amorphous ternary oxide containing indium and zinc in a mole ratio of 5 to 1, In atom (bonded to 5 O; 3.51 Å from the defect) at interstitial H (charge -1; as H on metal; nearest metals In at 1.9 Å, In at 2.0 Å, Zn at 2.7 Å, In at 2.9 Å and In at 3.5 Å)
functional: r²SCAN
remark: not checked against measurements; a learned potential made the glass; usually not the lowest form at this charge; includes a lasting rearrangement of the glass; without the cell's charged background, about 0.2 eV higher per unit of positive charge; with the core hole its sign may differ
initial-state In 1s core-level binding energy shift relative to the In average in the defect-free film: -0.03 eV
In 1s binding energy shift in the initial-state approximation, relative to the same atom without the defect: -0.10 eV

amorphous In-Ga-Zn oxide (In:Ga:Zn = 4:1:1), In atom (bonded to 4 O; to 5 O without the defect; 2.04 Å from the defect) at an O vacancy with one H 2.5 Å away (charge -1; as H on metal; the missing O was bonded to 4 In; the metals nearest to the vacant site are In at 1.9 Å, In at 2.0 Å, In at 2.0 Å, In at 2.4 Å and In at 3.7 Å)
functional: r²SCAN
remark: not checked against measurements; a learned potential made the glass; the structure isn't a minimum in HSE06; it may ionize in a larger cell; metals trap two of the electrons, and in HSE06 such forms are almost never as stable as charge +1; includes a lasting rearrangement of the glass; without the cell's charged background, about 0.2 eV higher per unit of positive charge; with the core hole its sign may differ
initial-state In 1s core-level binding energy shift relative to the In average in the defect-free film: 0.33 eV
In 1s binding energy shift in the initial-state approximation, relative to the same atom without the defect: 0.36 eV

amorphous In-Zn oxide (In:Zn = 2:1), In atom (neighbours O at 2.18, 2.19, 2.20, 2.20 and 2.23 Å; H at 1.92 Å; nearest metal In at 3.03 Å; 1.92 Å from the defect) at an O vacancy holding one H (charge -1; as H on metal; the missing O was bonded to 3 In; nearest metals In at 1.7 Å, In at 1.9 Å, In at 2.2 Å, In at 3.3 Å and In at 3.7 Å)
functional: r²SCAN
remark: not checked against measurements; a learned potential made the glass; it may ionize in a larger cell; metals trap two of the electrons, and in HSE06 such forms are almost never as stable as charge +1; without the cell's charged background, about 0.2 eV higher per unit of positive charge; with the core hole its sign may differ
initial-state In 1s core-level binding energy shift relative to the In average in the defect-free film: 0.57 eV
In 1s binding energy shift in the initial-state approximation, relative to the same atom without the defect: 0.18 eV

amorphous ternary oxide containing indium and zinc in a mole ratio of 1 to 3, In atom (bonded to 5 O; to 6 O without the defect; 2.65 Å from the defect) at an O vacancy (charge +2; the missing O was bonded to 1 In and 3 Zn; nearest metals Zn at 2.2 Å, Zn at 2.4 Å, Zn at 2.4 Å, In at 2.6 Å and Zn at 3.1 Å)
functional: r²SCAN
remark: not checked against measurements; a learned potential made the glass; without the cell's charged background, about 0.2 eV higher per unit of positive charge; with the core hole its sign may differ
initial-state In 1s core-level binding energy shift relative to the In average in the defect-free film: 0.33 eV
In 1s binding energy shift in the initial-state approximation, relative to the same atom without the defect: 0.33 eV